When holes in CuAu-ordered In0.5Al0.5As (P-4m2) is calculated with HSE06 with spin–orbit coupling, the (S²σ/τ)_max at T = 300 K subject to abs(S) ≥ 100 μV/K is 6.3 ×10¹⁰ W/(m K² s) and the (S²σ/τ)_max at T = 600 K subject to abs(S) ≥ 100 μV/K is 26 ×10¹⁰ W/(m K² s).
When electrons in SrZnPF (P4/nmm) is calculated with HSE06 with spin–orbit coupling, the maximum S²σ/τ at 300 K is 4.0 ×10¹⁰ W/(m K² s), the maximum S²σ/τ at 600 K is 10 ×10¹⁰ W/(m K² s) and the maximum S²σ/τ at 900 K is 20 ×10¹⁰ W/(m K² s).
We ran r2SCAN with spin–orbit coupling on holes in C12H10Cl2HgN2O4 (P-1) and found that its maximum S²σ/τ at 300 K is 7.4 ×10¹⁰ W/(m K² s), its maximum S²σ/τ at 600 K is 9.3 ×10¹⁰ W/(m K² s) and its maximum S²σ/τ at 900 K is 10 ×10¹⁰ W/(m K² s).
When electrons in lithium scandium pyrophosphate (LiScP2O7) (P21) is calculated with r2SCAN with spin–orbit coupling (remark: The electrons are so heavy that they may hop rather than move in bands, which the calculation assumes), the maximum S²σ/τ at 300 K is 5.1 ×10¹⁰ W/(m K² s), the maximum S²σ/τ at 600 K is 5.7 ×10¹⁰ W/(m K² s) and the maximum S²σ/τ at 900 K is 5.0 ×10¹⁰ W/(m K² s).
When electrons in Nb2Rh2InSb (I-42d) is calculated with HSE06 with spin–orbit coupling, the maximum S²σ/τ at 300 K is 7.9 ×10¹⁰ W/(m K² s), the maximum S²σ/τ at 600 K is 19 ×10¹⁰ W/(m K² s) and the maximum S²σ/τ at 900 K is 31 ×10¹⁰ W/(m K² s).
We ran r2SCAN with spin–orbit coupling on holes in CaTiWO6 (P-31c) and found that its maximum S²σ/τ at 300 K is 19 ×10¹⁰ W/(m K² s), its maximum S²σ/τ at 600 K is 26 ×10¹⁰ W/(m K² s) and its maximum S²σ/τ at 900 K is 28 ×10¹⁰ W/(m K² s).
We ran HSE06 with spin–orbit coupling on electrons in ordered CdTe0.25S0.75 (R3m) and found that its maximum S²σ/τ at 300 K is 1.5 ×10¹⁰ W/(m K² s), its maximum S²σ/τ at 600 K is 4.2 ×10¹⁰ W/(m K² s) and its maximum S²σ/τ at 900 K is 7.5 ×10¹⁰ W/(m K² s).
We ran HSE06 with spin–orbit coupling on holes in NaCu2NbS4 (Ama2) and found that its maximum S²σ/τ at 300 K is 18 ×10¹⁰ W/(m K² s), its maximum S²σ/τ at 600 K is 32 ×10¹⁰ W/(m K² s) and its maximum S²σ/τ at 900 K is 37 ×10¹⁰ W/(m K² s).